{"compound": "S diffusion along the Σ9 (221)[1-10] symmetric tilt grain boundary in fcc Cu", "method": "PBEsol", "remark": "the same calculation in r2SCAN missed its lab check", "activation energy for diffusion along [1-10] (including any defect formation energy) [eV]": 0.70, "activation energy for diffusion along [11-4] (including any defect formation energy) [eV]": 1.11, "activation energy difference relative to bulk diffusion, along the easiest direction [eV]": -0.92, "activation energy in the easiest direction minus the bulk value, plus the segregation energy [eV]": -1.61}